- trigonal F₆K₂Ti (P-3m1), electrons in the conduction band: r2SCAN + spin-orbit coupling (remark: The electrons are so heavy that they may hop rather than move in bands, which the calculation assumes) Seebeck coefficient at 600 K (doping 1e+18 per cm³) -914 μV/K, Seebeck coefficient at 600 K (doping 1e+19 per cm³) -716 μV/K, Seebeck coefficient at 600 K (doping 1e+20 per cm³) -518 μV/K, Seebeck coefficient at 600 K (doping 1e+21 per cm³) -318 μV/K
- SrCrIrO6 (P312): r2SCAN+U (remark: without LO-TO splitting) highest zone-center phonon frequency 698 cm-1
- orthorhombic FSSr (Cmce), p-type conduction: HSE06 + spin-orbit coupling highest power factor over relaxation time (300 K) 8.9 ×10¹⁰ W/(m K² s), highest power factor over relaxation time (600 K) 17 ×10¹⁰ W/(m K² s), highest power factor over relaxation time (900 K) 25 ×10¹⁰ W/(m K² s)
- trigonal LaO₆PdSb (P312), electrons in the conduction band: r2SCAN + spin-orbit coupling Seebeck coefficient at 600 K (doping 1e+18 per cm³) -769 μV/K, Seebeck coefficient at 600 K (doping 1e+19 per cm³) -571 μV/K, Seebeck coefficient at 600 K (doping 1e+20 per cm³) -374 μV/K, Seebeck coefficient at 600 K (doping 1e+21 per cm³) -186 μV/K
- triclinic B₄O₁₂Sc₃Y (P-1): r²SCAN rms displacement at 298 K (B, a) 0.067 Å, rms displacement at 298 K (B, b) 0.075 Å, rms displacement at 298 K (B, c) 0.072 Å, rms displacement at 298 K (O, a) 0.074 Å, rms displacement at 298 K (O, b) 0.088 Å, rms displacement at 298 K (O, c) 0.083 Å
- monoclinic Bi₂O₇Ti₂ (C2/m), electrons in the conduction band: r2SCAN + spin-orbit coupling highest power factor over relaxation time (300 K) 6.4 ×10¹⁰ W/(m K² s), highest power factor over relaxation time (600 K) 17 ×10¹⁰ W/(m K² s), highest power factor over relaxation time (900 K) 23 ×10¹⁰ W/(m K² s)
- Ag3TaSe3S (R3m): r²SCAN (remark: signs depend on the cell's orientation) second-harmonic coefficient (d33) -4.25 pm/V, second-harmonic coefficient (d22) 4.03 pm/V, second-harmonic coefficient (d31) 0.35 pm/V
- monoclinic CuO₈W₂Yb (P2/c), at 600 K: r²SCAN median speed (heat carriers along the worst direction) 1.3 km/s, median lifetime (heat carriers along the worst direction) 2.3 ps
- rhombohedral CaN₂Zr (R-3m), electrons in the conduction band: HSE06 + spin-orbit coupling Seebeck coefficient at 300 K (doping 1e+18 per cm³) -472 μV/K, Seebeck coefficient at 300 K (doping 1e+19 per cm³) -277 μV/K, Seebeck coefficient at 300 K (doping 1e+20 per cm³) -109 μV/K, Seebeck coefficient at 300 K (doping 1e+21 per cm³) -27 μV/K
- Y2(CN2)3 (C2/m), at 600 K: r²SCAN cubic forces at classical thermal displacements percent of harmonic 21, four phonon percent of heat carrying phonons scattering 19, tunnelling percent of conductivity 10
- monoclinic Ba₃In₂P₄ (C2/c), at 600 K: r2SCAN+rVV10 lattice thermal conductivity within one 100 nm grain (a) 0.68 W/(m K), lattice thermal conductivity within one 100 nm grain (b) 0.71 W/(m K), lattice thermal conductivity within one 100 nm grain (c) 0.61 W/(m K)
- monoclinic GaSe (C2/m): r2SCAN+rVV10 (remark: without LO-TO splitting) highest zone-center phonon frequency 313 cm-1; vs observed: GaSe (ε, P-6m2): highest zone-centre phonon 308.6 cm⁻¹ (298 K, A1' mode, Raman)